HfNbS₄ in P2/m, atomically thin sheet, 1L / LDA (remark: doubtful) / density of states within about 0.2 eV of the Fermi energy 0.409 states/eV per atom
rhombohedral MoS₂, neutral vacancy on the sulfur sublattice (VS) (site 2 of 2), biaxial ε∥ = +1.5% on (0001), 36 atoms/cell / HSE06@PBE / calculated HOMO-LUMO energy gap ΔEHL 0.715 eV
LuCu₅ in I-4m2, neutral vacancy on the lutetium sublattice (VLu), -2% biaxial (001) strain, 24-atom supercell, Cu-rich conditions / WC (remark: doubtful: it includes the strain energy of another functional's geometry) / E_f 2.3 eV
Ni₃Cd₂Sn₂ in C2/m / GGA-PBE / density of states within about 0.2 eV of the Fermi energy 0.584 states/eV per atom